{"formula": "In3PAs2", "sg": "Imm2", "case": "(010) surface, 6.3 Å film", "xc": "LDA", "mean distance to the nearest neighbour [Å]": 2.556, "distance between the film's outermost nuclei [Å]": 4.720, "shortest distance between two atoms [Å]": 2.535}
{"formula": "(010)-oriented InSn surface", "sg": "C2/m", "case": "5.7 Å thick", "xc": "PBE", "mean distance to the nearest neighbour [Å]": 3.029, "distance between the film's outermost nuclei [Å]": 2.912, "shortest distance between two atoms [Å]": 2.981}
{"formula": "WSSe", "sg": "P-3m1", "case": "sheet, 4 layers", "xc": "PBE+D3(BJ)", "mean distance to the nearest neighbour [Å]": 2.453, "height between the outermost atoms [Å]": 22.07, "mean spacing of the layers [Å]": 6.286}
{"formula": "(001)-oriented orthorhombic CdSnO3 surface", "case": "5.6 Å thick", "xc": "PBE", "mean distance to the nearest neighbour [Å]": 2.085, "distance between the film's outermost nuclei [Å]": 4.633, "shortest distance between two atoms [Å]": 1.992}
{"formula": "ordered W0.5Mo0.5Te2", "sg": "Pmn2_1", "case": "two-dimensional crystal, 3-layer stack", "xc": "PBE+D3(BJ)", "mean distance to the nearest neighbour [Å]": 2.741, "height between the outermost atoms [Å]": 17.71, "mean spacing of the layers [Å]": 6.782}
{"formula": "(100)-oriented LaAgOS surface", "sg": "P4/nmm", "case": "4.1 Å thick", "xc": "PBE", "mean distance to the nearest neighbour [Å]": 2.385, "distance between the film's outermost nuclei [Å]": 2.612, "shortest distance between two atoms [Å]": 2.241}
{"formula": "CoCuAl", "sg": "F-43m", "case": "(110) surface, 3.9 Å film", "xc": "PBEsol", "mean distance to the nearest neighbour [Å]": 2.366, "distance between the film's outermost nuclei [Å]": 2.631, "shortest distance between two atoms [Å]": 2.361}
{"formula": "(11-20)-oriented ordered AlP0.8As0.2 surface", "sg": "R3m", "case": "7.9 Å thick", "xc": "PBE", "mean distance to the nearest neighbour [Å]": 2.358, "distance between the film's outermost nuclei [Å]": 6.653, "shortest distance between two atoms [Å]": 2.335}
{"formula": "(110)-oriented BeCo surface", "sg": "Pm-3m", "case": "7.3 Å thick", "xc": "PBEsol", "mean distance to the nearest neighbour [Å]": 2.208, "distance between the film's outermost nuclei [Å]": 5.524, "shortest distance between two atoms [Å]": 2.201}
{"formula": "L10 NiPt", "sg": "P4/mmm", "case": "(101) surface, 13.0 Å film", "xc": "PBE", "mean distance to the nearest neighbour [Å]": 2.624, "distance between the film's outermost nuclei [Å]": 10.86, "shortest distance between two atoms [Å]": 2.612}
{"formula": "NbWTe4", "sg": "Pmn2_1", "case": "two-dimensional crystal, 2-layer stack", "xc": "PBE+D3(BJ)", "mean distance to the nearest neighbour [Å]": 2.761, "height between the outermost atoms [Å]": 10.93, "mean spacing of the layers [Å]": 6.719}
{"formula": "(11-20)-oriented CoCu3Al2 surface", "sg": "R-3m", "case": "3.9 Å thick", "xc": "PBEsol", "mean distance to the nearest neighbour [Å]": 2.403, "distance between the film's outermost nuclei [Å]": 2.364, "shortest distance between two atoms [Å]": 2.379}
{"formula": "(001)-oriented HfSe2 surface", "sg": "P2_1/c", "case": "12.9 Å thick", "xc": "PBEsol", "mean distance to the nearest neighbour [Å]": 2.578, "distance between the film's outermost nuclei [Å]": 12.31, "shortest distance between two atoms [Å]": 2.452}
{"formula": "(10-10)-oriented CoCu surface", "sg": "P6_3/mmc", "case": "8.5 Å thick", "xc": "PBEsol", "mean distance to the nearest neighbour [Å]": 2.407, "distance between the film's outermost nuclei [Å]": 7.269, "shortest distance between two atoms [Å]": 2.308}
{"formula": "BaCuSbF", "sg": "P4/nmm", "case": "(100) surface, 4.5 Å film", "xc": "PBE", "mean distance to the nearest neighbour [Å]": 2.567, "distance between the film's outermost nuclei [Å]": 3.463, "shortest distance between two atoms [Å]": 2.562}
{"formula": "FeSb2", "case": "(001) thin film, around 8 angstroms thick, outermost iron swapped out for chromium", "xc": "PBE", "mean distance to the nearest neighbour [Å]": 2.571, "height between the outermost atoms [Å]": 6.992, "distance from a replaced site to the nearest atom of the rest of the film [Å]": 2.680}